Relaxed structures from a DFT study of CoCp2 adsorbed on bare RuAl(110)

They can include metastable forms and reference structures, such as a clean host or a free molecule. Learned potentials proposed many of the starting structures, and made any amorphous part.

A slab (32 Al, 10 C, 1 Co, 10 H and 32 Ru atoms, net moment 2.4 μB), relaxed in r2SCAN+rVV10 with the first 32 atoms held:
85
Lattice="11.9071 0 0 -5.9535 8.4196 0 0 0 27" pbc="T T F"
Al 1.488 0 5
Al 4.465 0 5
Al 7.442 0 5
Al 10.419 0 5
Ru 0 2.105 5
Ru 2.977 2.105 5
Ru 5.954 2.105 5
Ru 8.93 2.105 5
Al -1.488 4.21 5
Al 1.488 4.21 5
Al 4.465 4.21 5
Al 7.442 4.21 5
Ru -2.977 6.315 5
Ru 0 6.315 5
Ru 2.977 6.315 5
Ru 5.954 6.315 5
Ru 0 0 7.105
Ru 2.977 0 7.105
Ru 5.954 0 7.105
Ru 8.93 0 7.105
Al -1.488 2.105 7.105
Al 1.488 2.105 7.105
Al 4.465 2.105 7.105
Al 7.442 2.105 7.105
Ru -2.977 4.21 7.105
Ru 0 4.21 7.105
Ru 2.977 4.21 7.105
Ru 5.954 4.21 7.105
Al -4.465 6.315 7.105
Al -1.488 6.315 7.105
Al 1.488 6.315 7.105
Al 4.465 6.315 7.105
Al 4.445 0 9.155
Al 10.438 0.01 9.221
Ru 0.006 2.099 9.207
Ru 2.978 2.124 9.181
Ru 5.96 2.098 9.178
Ru 8.924 2.101 9.185
Al -1.488 4.205 9.209
Al 1.475 4.227 9.179
Al 4.496 4.226 9.24
Al 7.426 4.211 9.19
Ru -2.972 6.313 9.196
Ru -0.006 6.328 9.187
Ru 2.975 6.315 9.186
Ru 5.961 6.338 9.229
Al 1.499 8.416 9.175
Al 1.505 0.004 9.278
Al 1.525 2.087 11.214
Al 4.47 2.097 11.175
Al 4.425 6.371 11.244
Ru -0.037 8.37 11.247
Ru 8.894 0.041 11.292
Al -1.484 2.117 11.26
Al 7.383 2.065 11.274
Ru 8.872 4.131 11.274
Ru 0.03 4.234 11.284
Al -1.518 6.224 11.291
Al -4.397 6.312 11.256
Al 1.495 6.33 11.261
Ru 2.979 4.222 11.373
Ru 0.016 0.007 11.529
Ru 5.962 4.206 11.522
Ru -2.877 8.398 11.456
H 3.013 3.952 13.146
C 4.074 4.548 13.175
Co 6.014 6.303 13.164
C 2.439 0.983 13.299
C 0.952 1.191 13.264
C 5.276 3.785 13.543
H 0.541 2.157 13.553
C -3.292 8.017 13.61
H 3.073 1.769 13.69
H 5.241 2.708 13.69
C -5.636 8.414 13.782
C 4.108 5.768 13.991
H 3.291 6.476 14.032
C -4.574 7.431 14.087
H -2.375 7.695 14.085
H 11.32 0.088 14.372
C 6.012 4.611 14.494
C 5.196 5.696 14.899
H 6.925 4.293 14.978
H -4.508 6.992 15.081
H 5.381 6.376 15.719

A slab (32 Al, 10 C, 1 Co, 10 H and 32 Ru atoms), relaxed in rev-vdW-DF2 with the first 32 atoms held:
85
Lattice="11.9714 0 0 -5.9857 8.465 0 0 0 27.1458" pbc="T T F"
Al 1.496 0 5.027
Al 4.489 0 5.027
Al 7.482 0 5.027
Al 10.475 0 5.027
Ru 0 2.116 5.027
Ru 2.993 2.116 5.027
Ru 5.986 2.116 5.027
Ru 8.978 2.116 5.027
Al -1.496 4.233 5.027
Al 1.496 4.233 5.027
Al 4.489 4.233 5.027
Al 7.482 4.233 5.027
Ru -2.993 6.349 5.027
Ru 0 6.349 5.027
Ru 2.993 6.349 5.027
Ru 5.986 6.349 5.027
Ru 0 0 7.143
Ru 2.993 0 7.143
Ru 5.986 0 7.143
Ru 8.978 0 7.143
Al -1.496 2.116 7.143
Al 1.496 2.116 7.143
Al 4.489 2.116 7.143
Al 7.482 2.116 7.143
Ru -2.993 4.233 7.143
Ru 0 4.233 7.143
Ru 2.993 4.233 7.143
Ru 5.986 4.233 7.143
Al -4.489 6.349 7.143
Al -1.496 6.349 7.143
Al 1.496 6.349 7.143
Al 4.489 6.349 7.143
Ru 0.002 2.108 9.246
Ru 2.989 2.134 9.225
Ru 5.994 2.107 9.222
Ru 8.975 2.112 9.228
Al 1.485 4.248 9.222
Al 7.463 4.231 9.243
Ru -2.988 6.35 9.241
Ru 2.992 6.342 9.23
Ru -0.004 6.36 9.228
Al -1.518 8.464 9.204
Al 1.51 8.459 9.226
Al 1.508 0.001 9.325
Al 10.495 0.005 9.269
Al -1.497 4.23 9.252
Al 4.521 4.244 9.292
Ru 5.994 6.367 9.279
Al 4.496 2.102 11.238
Ru 8.946 0.04 11.329
Al -1.482 2.121 11.34
Al 1.515 2.09 11.271
Ru 8.932 4.149 11.321
Ru 0.03 4.256 11.321
Al -4.401 6.333 11.333
Al 1.506 6.369 11.341
Al 4.437 6.403 11.322
Ru -0.035 8.411 11.286
Al 7.424 2.074 11.35
Ru 2.985 4.239 11.42
Al -1.523 6.263 11.369
Ru -2.897 8.449 11.494
Ru 5.984 4.211 11.569
Ru -5.977 8.454 11.567
H 3.002 3.985 13.244
C 4.076 4.527 13.245
Co 6.066 6.321 13.185
C 0.936 1.12 13.326
C 2.432 0.961 13.352
C 5.275 3.721 13.547
H 0.501 2.077 13.642
H 3.046 1.772 13.75
H 5.191 2.644 13.742
C -3.277 8.042 13.651
C -5.643 8.354 13.855
C 4.193 5.754 14.05
C -4.541 7.405 14.124
H -2.343 7.751 14.134
H 3.384 6.477 14.152
C 6.102 4.547 14.433
H 5.443 8.442 14.49
H 7.04 4.201 14.867
C 5.333 5.648 14.905
H -4.444 6.919 15.102
H 5.553 6.288 15.76

A slab (32 Al, 10 C, 1 Co, 10 H and 32 Ru atoms, net moment 1 μB), relaxed in vdW-DF2 with the first 32 atoms held:
85
Lattice="12.2309 0 0 -6.1155 8.6486 0 0 0 27.7344" pbc="T T F"
Al 1.528 0 5.136
Al 4.586 0 5.136
Al 7.644 0 5.136
Al 10.702 0 5.136
Ru 0 2.162 5.136
Ru 3.058 2.162 5.136
Ru 6.116 2.162 5.136
Ru 9.173 2.162 5.136
Al -1.529 4.324 5.136
Al 1.529 4.324 5.136
Al 4.586 4.324 5.136
Al 7.644 4.324 5.136
Ru -3.058 6.487 5.136
Ru 0 6.487 5.136
Ru 3.058 6.487 5.136
Ru 6.116 6.487 5.136
Ru 0 0 7.298
Ru 3.058 0 7.298
Ru 6.116 0 7.298
Ru 9.173 0 7.298
Al -1.528 2.162 7.298
Al 1.529 2.162 7.298
Al 4.586 2.162 7.298
Al 7.644 2.162 7.298
Ru -3.058 4.324 7.298
Ru 0 4.324 7.298
Ru 3.058 4.324 7.298
Ru 6.116 4.324 7.298
Al -4.586 6.487 7.298
Al -1.528 6.487 7.298
Al 1.529 6.487 7.298
Al 4.586 6.487 7.298
Ru -0.017 2.165 9.419
Ru 3.058 2.162 9.41
Ru 6.133 2.16 9.419
Ru 9.173 2.162 9.432
Al -1.546 4.332 9.421
Al 1.54 4.331 9.43
Ru -3.062 6.499 9.442
Ru 0 6.487 9.431
Ru 3.063 6.474 9.443
Al -1.54 8.643 9.431
Al 1.546 8.642 9.422
Al 1.513 0.001 9.516
Al 4.604 4.324 9.515
Al 7.619 4.326 9.466
Ru 6.116 6.487 9.453
Al 4.612 8.647 9.467
Al 4.613 2.108 11.451
Al 1.502 2.222 11.451
Ru -0.02 4.373 11.545
Ru 0.02 8.603 11.546
Ru 9.163 0.041 11.573
Al -1.506 2.162 11.596
Al 7.622 2.164 11.598
Ru 9.185 4.284 11.572
Al 7.669 6.427 11.561
Al -1.56 6.492 11.603
Al 1.56 6.485 11.603
Al 4.566 6.549 11.565
Ru 3.069 0.026 11.691
Ru 3.047 4.304 11.688
Ru 0.053 0.016 11.796
Ru 6.063 4.312 11.797
Co 6.124 6.491 13.453
C 2.454 0.419 14.019
C 1.019 0.733 13.977
H 3.238 1.163 13.98
H 0.655 1.751 14.023
H 5.451 2.587 14.023
H 2.872 3.201 13.976
C 5.096 3.608 13.98
C 3.664 3.936 14.025
C 5.785 4.655 14.699
C 3.522 5.147 14.745
C -3.508 7.854 14.735
C -5.775 8.327 14.695
H 2.584 5.635 14.967
H -2.564 7.376 14.956
H 6.786 4.534 15.088
H 5.456 8.441 15.089
C 4.799 5.594 15.164
C -4.779 7.394 15.154
H 4.956 6.392 15.872
H 7.304 6.594 15.861

A slab (32 Al and 32 Ru atoms), relaxed in rev-vdW-DF2 with the first 32 atoms held:
64
Lattice="11.9714 0 0 -5.9857 8.465 0 0 0 27.1458" pbc="T T F"
Al 1.496 0 5.027
Al 4.489 0 5.027
Al 7.482 0 5.027
Al 10.475 0 5.027
Ru 0 2.116 5.027
Ru 2.993 2.116 5.027
Ru 5.986 2.116 5.027
Ru 8.978 2.116 5.027
Al -1.496 4.233 5.027
Al 1.496 4.233 5.027
Al 4.489 4.233 5.027
Al 7.482 4.233 5.027
Ru -2.993 6.349 5.027
Ru 0 6.349 5.027
Ru 2.993 6.349 5.027
Ru 5.986 6.349 5.027
Ru 0 0 7.143
Ru 2.993 0 7.143
Ru 5.986 0 7.143
Ru 8.978 0 7.143
Al -1.496 2.116 7.143
Al 1.496 2.116 7.143
Al 4.489 2.116 7.143
Al 7.482 2.116 7.143
Ru -2.993 4.233 7.143
Ru 0 4.233 7.143
Ru 2.993 4.233 7.143
Ru 5.986 4.233 7.143
Al -4.489 6.349 7.143
Al -1.496 6.349 7.143
Al 1.496 6.349 7.143
Al 4.489 6.349 7.143
Al 1.496 0 9.233
Al 4.489 0 9.232
Al 7.483 0 9.233
Al 10.475 0 9.233
Ru 0 2.116 9.241
Ru 2.993 2.116 9.241
Ru 5.985 2.116 9.241
Ru 8.979 2.116 9.241
Al -1.496 4.232 9.233
Al 1.497 4.232 9.233
Al 4.489 4.232 9.233
Al 7.482 4.232 9.233
Ru -2.993 6.349 9.241
Ru 0 6.349 9.241
Ru 2.993 6.349 9.241
Ru 5.986 6.348 9.241
Ru 0 0 11.331
Ru 2.994 0 11.33
Ru 5.985 -0.001 11.33
Ru 8.979 0 11.331
Ru -2.993 4.232 11.33
Ru 0 4.232 11.33
Ru 2.993 4.232 11.33
Ru 5.986 4.233 11.33
Al -1.496 2.116 11.37
Al 1.497 2.116 11.369
Al 4.49 2.117 11.37
Al 7.482 2.116 11.369
Al -4.489 6.349 11.37
Al -1.496 6.347 11.37
Al 1.497 6.349 11.369
Al 4.489 6.349 11.371
